Simulation summary

Q: What does RPBE+D4 give for H diffusion along the coincidence interface of Cu(111) with two sheets of graphene (matched at 12:13 surface cells, rotated by 16.1°, graphene strained by -1.5% and -1.5%) (remark: the same calculation in r2SCAN missed its lab check; an idealized interface)?
A: The substitutional hydrogen energy relative to the most stable hydrogen state there is 1.23 eV and the energy of H in the interstitial position above its ground-state configuration there is 0.00 eV.